{"formula": "Ge4Si11C", "sg": "Cm", "xc": "HSE06", "mean density of states in a window of roughly ±0.4 eV centred on EF [states/eV per atom]": 0.025}
{"formula": "Rh2 Si1 Ti1(100) surface", "sg": "I4/mmm, No. 139", "case": "thickness t = 5.9 Å", "xc": "HSE06", "theoretical electronic band gap [eV]": 0.00}
{"formula": "In5 S7(110) surface", "sg": "C2/m, No. 12", "case": "thickness t = 10.8 Å", "xc": "HSE06", "remark": "doubtful: it includes the strain energy of another functional's geometry", "surface energy per unit area [J m-2]": 0.30}
{"formula": "Nb1 Ru2 Zr1(110) surface", "sg": "Fm-3m, No. 225", "case": "thickness t = 9.0 Å", "xc": "HSE06", "WF [eV]": 4.37}
{"formula": "Te1 Zn1", "sg": "P6422, No. 181", "case": "Hg on the Zn site, 3.7% Hg-doped", "expt.": "undoped Te1 Zn1 (zincblende, F-43m): band gap 2.3 eV", "xc": "LDA", "theoretical largest eigenvalue gap in the neighborhood of the Fermi level [eV]": 0.302, "theoretical HOMO-LUMO energy gap ΔEHL [eV]": 0.302}
{"formula": "Cu1 O1 S1 Sc1(11-20) surface", "sg": "R-3m, No. 166", "case": "thickness t = 7.2 Å", "xc": "PBEsol", "surface energy per unit area [J m-2]": 0.84}
{"formula": "C3 Ge1 Si4", "sg": "Pm, No. 6", "xc": "PET-OMat-S (machine-learned potential)", "formation energy per atom [eV atom⁻¹]": 0.09}
{"formula": "stannite Ag2CdGeSe4", "sg": "I-42m", "case": "(100) surface, 14.7 Å film", "xc": "HSE06", "theoretical lowest direct bandgap [eV]": 1.309}
{"formula": "As1 Bi1 Ca2", "sg": "P4/mmm, No. 123", "case": "neutral Bi antisite on the As site, supercell of 32 atoms", "xc": "r2SCAN", "mean density of states in a window of roughly ±0.4 eV centred on EF [states/eV per atom]": 0.344}
{"formula": "C4 Ca1 O4(110) surface", "sg": "I41/amd, No. 141", "case": "thickness t = 9.7 Å", "xc": "HSE06", "conduction band minimum below the vacuum level [eV]": 2.88}
{"formula": "Cl1 S1 Sr1 Tl1", "sg": "R3m, No. 160", "case": "Se on the S site, 1 of 7 replaced", "xc": "r²SCAN+rVV10", "cell parameter a [angstrom]": 4.265, "unit cell dimension c [angstrom]": 23.26, "doped-site bond distance d_avg, averaged over the 6 nearest neighbours [angstrom]": 3.069, "relative change in volume per atom [%]": 0.863}
{"formula": "Ba2 Br1 In1 O3(100) surface", "sg": "P4/nmm, No. 129", "case": "thickness t = 6.4 Å", "xc": "r2SCAN", "conduction band minimum below the vacuum level [eV]": 2.85}
{"formula": "Sb2S3", "sg": "P-1", "case": "sheet, 1 layer", "xc": "r²SCAN+D3(BJ)", "electron band mass [m_e]": 0.63}
{"formula": "Ti4VCrN6", "sg": "C2/m", "case": "neutral N interstitial, 24-atom cell", "xc": "r2SCAN", "remark": "doubtful", "largest host-atom relaxation distance [angstrom]": 0.632}
{"formula": "Rh6 Sc1 Zr5", "sg": "Cmmm, No. 65", "xc": "PBEsol", "mean density of states in a window of roughly ±0.4 eV centred on EF [states/eV per atom]": 0.892}
{"formula": "Nb1 Se1 Te2", "sg": "Pm, No. 6", "xc": "r²SCAN+D3(BJ)", "formation energy per atom [eV atom⁻¹]": -0.49}